| Formula | Space group | Theory | Log moment slope with log volume | Hydrostatic bulk modulus [GPa] |
|---|---|---|---|---|
| GaIn3La12 | P4/mmm | DFT-r2SCAN | 14.7 | 36.5 |
| Y6ZrS8 | Fm-3m | DFT-r2SCAN | 7.31 | 87.9 |
| Rh2Ni6Mn | C2/m | DFT-r2SCAN | 1.23 | 196 |
| Sn3Pd4NiSr2 | P-4m2 | DFT-r2SCAN | 4.30 | 78.4 |